DFT results

monoclinic zirconia [P21/c], substitutional fluorine impurity at the oxygen site, on the 4e site with 3 Zr + 1 O neighbours at a mean 2.21 Å; DD-RSH-CAM (remark: this method missed its lab check on levels); ZPL energy for hole capture by the 0 charge state: 5.84 eV; relaxation energy for hole capture in charge state 0: 0.94 eV; mean energy of the phonons coupled to hole capture by a centre of charge 0: 71 meV; HR factor S, lower limit (h⁺ capture, charge state 0): 13.3; ΔEb (classical, nonradiative hole capture, q = 0): 6.41 eV; emission maximum assuming radiative hole capture by a center of charge 0: 4.90 eV
reaction tmm* → CH2C(CH)CH2* + H* on Ru(10-11), tmm: trimethylenemethane; rev-vdW-DF2 (remark: not checked against measurements); energy of reaction with all species adsorbed separately: -0.13 eV
uncovered, distorted (100) face of TaN in its cubic phase, O atom (bonded to C; one of 2 alike) of intact adsorbed Mo(CO)6, coverage 0.65 per nm²; r²SCAN+rVV10 (remark: the thin slab distorts; the surface is metastable, as it has a lower form); interatomic distance between bonded O and C atoms: 1.14 angstrom; height relative to the topmost heavy atom of the surface before adsorption: 4.6 angstrom
In-Zn-O in the amorphous phase (In:Zn at. ratio 1:1), O atom (bonded to 1 In and 2 Zn; 3.94 Å from the defect) at interstitial H (charge -1; as H on metal; nearest metals Zn at 1.7 Å, In at 1.9 Å, Zn at 2.5 Å, Zn at 3.2 Å and In at 3.3 Å); DFT-r2SCAN (remark: such values missed their lab check; a learned potential made the glass; usually not the lowest form at this charge); ¹⁷O quadrupolar coupling constant C_Q: 3.55 MHz; asymmetry parameter η of the electric field gradient tensor: 0.76